DFT results

NiCo₃Si₈ [Pmmm], +3% uniaxial strain parallel to [001] by GGA-PBE => longest center-to-vertex distance in the Co coordination polyhedron 2.357 Å, avg. transverse strain ε_T -0.903 %
NiCoSi₂ [Pmm2], -1% uniaxial strain parallel to [001] by GGA-PBEsol => longest center-to-vertex distance in the Co coordination polyhedron 2.875 Å, avg. transverse strain ε_T 0.300 %
Co₃Ru₃Ta₂ [Pmmm] by GGA-PBE => longest center-to-vertex distance in the Co coordination polyhedron 2.713 Å
Ni₃CoSi₈ [Cmmm] by GGA-PBEsol => longest center-to-vertex distance in the Co coordination polyhedron 2.301 Å
Al₆Co₂RhRu₃ [Cm], -1.2% biaxial strain parallel to (001) by GGA-PBEsol => longest center-to-vertex distance in the Co coordination polyhedron 2.534 Å, lattice strain Δd/d_0 of the (001) planes 0.788 %
CuRhCo₆Ta₄ [Cm], -1.6% biaxial strain parallel to (100) by GGA-PBEsol => longest center-to-vertex distance in the Co coordination polyhedron 2.962 Å, lattice strain Δd/d_0 of the (100) planes 1.415 %
NiPtCoFe [Pmmm], -1% uniaxial strain parallel to [010] by GGA-PBEsol => longest center-to-vertex distance in the Co coordination polyhedron 2.580 Å, avg. transverse strain ε_T 0.386 %
NiCo₂RuSi₈ [P2/m], -2.4% biaxial strain parallel to (100) by GGA-PBE => longest center-to-vertex distance in the Co coordination polyhedron 2.326 Å, lattice strain Δd/d_0 of the (100) planes 3.116 %
FeCoW2O8 [P2], +1% biaxial strain in the (001) plane by GGA-PBE => longest center-to-vertex distance in the Co coordination polyhedron 2.164 Å, lattice strain Δd/d_0 of the (001) planes -0.745 %
Co₃Rh [Pmm2], -3% uniaxial strain parallel to [001] by GGA-PBE => longest center-to-vertex distance in the Co coordination polyhedron 2.631 Å, avg. transverse strain ε_T 0.937 %
Ti3NbCo12 [Cmmm], at 5 GPa by GGA-PBEsol => longest center-to-vertex distance in the Co coordination polyhedron 2.508 Å, volume change -1.925 %
Al₄CuNi₂Co [Pmmm], -0.75% uniaxial strain parallel to [001] by GGA-PBEsol => longest center-to-vertex distance in the Co coordination polyhedron 2.475 Å
TiMoCoAl [Pmmm], +1.5% biaxial strain in the (010) plane by GGA-PBE => longest center-to-vertex distance in the Co coordination polyhedron 3.253 Å, lattice strain Δd/d_0 of the (010) planes -1.346 %
CoPt3Si4 [Pm], +1% biaxial strain in the (001) plane by r²SCAN => longest center-to-vertex distance in the Co coordination polyhedron 2.882 Å, lattice strain Δd/d_0 of the (001) planes -0.845 %
PdCo [Pmmn], +0.75% biaxial strain parallel to (010) by GGA-PBEsol => longest center-to-vertex distance in the Co coordination polyhedron 2.951 Å, lattice strain Δd/d_0 of the (010) planes -1.117 %
Ni₆CoMn [C2/m], +1% biaxial strain parallel to (001) by GGA-PBE => longest center-to-vertex distance in the Co coordination polyhedron 2.531 Å, lattice strain Δd/d_0 of the (001) planes -0.933 %